First-principles data

With DFT-r2SCAN, we obtain for the (100) surface of Ca2Sc2Sb2P in I4/mmm, #139 (4.8 Å thick film) a density of states within about 0.2 eV of the Fermi level of 0.732 states/eV per atom.